amorphous In-Ga-Zn oxide (In:Ga:Zn = 10:1:1), O atom (neighbours Ga at 1.86 Å (which has 4 O), In at 2.06 Å (5 O), In at 2.17 Å (3 O); 3.22 Å from the defect) at an O vacancy (charge 0; the missing O was bonded to 3 In; nearest metals In at 1.4 Å, In at 2.1 Å, In at 2.2 Å, In at 3.2 Å and In at 3.6 Å) by r2SCAN meta-GGA (remark: such values missed their lab check; a learned potential made the glass) → quadrupole coupling C_Q of ¹⁷O 6.02 MHz, field-gradient asymmetry η 0.35
adsorbed Li atom (Li_ad) on free-standing monolayer 1T-PtSe₂ by dielectric-dependent range-separated hybrid r2SCAN (remark: such values missed their lab check) → transition level above valence band (+1/0) 1.62 eV, transition level below conduction band (+1/0) 0.85 eV, transition level relative to the vacuum level (+1/0) -4.82 eV, transition level above valence band (0/-1) 2.19 eV, transition level below conduction band (0/-1) 0.28 eV, transition level relative to the vacuum level (0/-1) -4.25 eV
polar orthorhombic (Pca21) HfO₂ with In on 3.12% of the cation sites and Ta on 3.12% of the cation sites, stress-free, one quasi-random Hf30InTaO64 cell, uniform polarization reversal through the tetragonal structure by DFT-LDA (remark: the same calculation in r2SCAN+rVV10 missed its lab check; real films switch at far lower fields) → intrinsic coercive field from the path's steepest slope (forward) 19.0 MV/cm, intrinsic coercive field from the path's steepest slope (backward) 18.8 MV/cm
amorphous In-Ga-Zn oxide (In:Ga:Zn = 1:2:1), O atom (bonded to 2 In and 1 Ga at 1.85 to 2.26 Å), defect-free, quenched sample 2 by r2SCAN with semicore states (remark: such values missed their lab check; a learned potential made the glass) → quadrupole coupling C_Q of ¹⁷O 3.57 MHz
wurtzite ZnO containing 58.3 at.% magnesium relative to total cations, stress-free, one quasi-random Mg28Zn20O48 cell, single domain by r2SCAN meta-GGA (remark: not checked against measurements) → piezoelectric constant e33 1.53 C/m², piezoelectric constant e31 -0.64 C/m², piezoelectric constant e15 -0.44 C/m², piezoelectric constant e31,f of a clamped film -1.53 C/m²
elementary step BCl₂* + * → BCl* + Cl* on Ru(0001) by rev-vdW-DF2 → Cl-B distance in the transition state (breaking bond) 2.02 Å, magnitude of the transition state's imaginary frequency (rigid slab) 56 cm-1, net Bader charge on the adsorbate in the transition state -0.36 e, zero-point correction to the forward barrier -0.01 eV
gas-phase ion-pair formation e⁻ + AlCpH2 → AlCpH⁺ + H⁻ + e⁻ by CCSD(T)//ωB97X-D3(BJ) (remark: not checked against measurements) → thermochemical threshold energy at 0 K 8.00 eV
MgO, point defect Ca_Mg by r2SCAN with HSE06 band edges → only stable charge 0.00 e
diffusion of the Al self-interstitial along the Σ5 (310)[001] symmetric tilt grain boundary in L12 Al3Sc by RPBE (remark: not checked against measurements) → segregation energy from the same defect in bulk Al3Sc (negative if bound) -2.12 eV
adsorbed CH₃CHCH₃ on Ni/Si-terminated NiSi(111) by optB88-vdW//rev-vdW-DF2 (remark: the same calculation in rev-vdW-DF2 missed its lab check) → formation energy (against CH4(g) and H2(g)) 0.67 eV
wurtzite Al0.75Sc0.25N with Y on 16.7% of the cation sites, (0001) film at -1% biaxial strain, one quasi-random Al28Sc12Y8N48 cell, lowest unconstrained path found for polarization reversal in 48 formula units by r2SCAN+rVV10 (remark: not checked against measurements) → switching barrier 53.1 meV per formula unit
(001)-oriented freestanding β-Ga₂O₃ (C2/m) film 3 cation layers thick, indexed on a 12.2 × 3.0 × 5.8 Å cell, bare by r2SCAN+rVV10 (remark: not checked against measurements; it may have no barrier to the lower form; only metastable) → polar displacement of the cations relative to the anions in the film's middle (in-plane magnitude) 0.008 Å, polar displacement of the cations relative to the anions in the film's middle (out-of-plane magnitude) 0.023 Å